LAK + defect scattering theory predicts that interstitial N in Zr2Si [I4/mcm] (remark: not checked against measurements) has a direction-averaged residual resistivity per atomic percent in the dilute limit of 57.0 μΩ cm per at.%.
PBEsol + Boltzmann transport with a constant mean free path gives LaCo2B2 [I4/mmm] (r2SCAN structure) (remark: the same calculation in r2SCAN missed its lab check) an apparent charge-carrier density from the modulus of the mean Hall constant at 295 K of 3.39 ×10²² cm⁻³ and a Hall mobility per nm of mean free path at 295 K of 1.31 cm2/V·s.
r2SCAN+rVV10 gives monoclinic P21/c HfO2 with 3.12% cation-site Mg doping and 1.56% of O sites vacant for charge compensation (clamped to the polar phase's (111) plane at +3% biaxial strain, in its own lowest orientation, one quasi-random Hf31MgO63 cell) an effective coordination number around Mg of 5.8, a mean bond length of magnesium atoms of 2.122 Å, an effective coordination number around Hf of 6.6, a mean bond length of hafnium atoms of 2.126 Å, an effective coordination number around O of 3.4 and a mean bond length of oxygen atoms of 2.124 Å.
RPBE on rescaled rev-vdW-DF2 geometries gives Mo in place of one Al atom 2.5 Å below the Al/Sc-terminated Al3Sc(111) surface (remark: the same calculation in rev-vdW-DF2 missed its lab check on pure metals) a Mo_Al defect formation energy with chemical potentials from solid Mo and solid Al of 0.91 eV and an impurity segregation energy, E(this site) − E(same site type 4.9 Å deep) of -0.06 eV.
HSE06 on r2SCAN geometries gives a Zn atom (bonded to 4 O at 1.88 to 2.11 Å) in amorphous InGaZnO4 (cooled at 3 K/ps) (defect-free, quenched sample 3) (remark: such values missed their lab check; a learned potential made the glass) a ⁶⁷Zn quadrupole coupling constant (C_Q) of 27.6 MHz.
r2SCAN+rVV10//rev-vdW-DF2 gives the reaction CH2NH* → CH2* + NH* on Si/Ti-terminated C54-TiSi2(131) (axes a < b < c) (remark: the same calculation in rev-vdW-DF2 missed its lab check) an intrinsic activation energy of the surface step, from the adsorbed reactant of 1.21 eV and an apparent activation barrier, referenced to the gas-phase reactant of -1.23 eV.
rev-vdW-DF2 gives a 2-atom W cluster on the bare α-Al2O3(0001) surface (lowest form found, unreacted with the surface) (remark: the same calculation in r2SCAN+rVV10 missed its lab check) an energy released per atom when isolated adatoms aggregate into the cluster (positive if exothermic) of 1.73 eV, an energy cost of splitting off one atom as an isolated adatom of 3.46 eV, a formation energy per atom relative to the bulk metal of 4.48 eV and a mean adsorption energy per atom relative to free atoms (positive = exothermic) of 4.26 eV.
RPBE//rev-vdW-DF2 predicts that the reaction Rh(EtCp)(chd)* → Rh(cyclo[CH2CHCHCHCHCH])(EtCp)* + H* on Rh(211) (chd: 1,3-cyclohexadiene) (remark: this method puts whole depositions too far uphill; a bond is so stretched that an adsorbate may be little more than its pieces) has a Δ_rE for separately adsorbed species of -1.75 eV.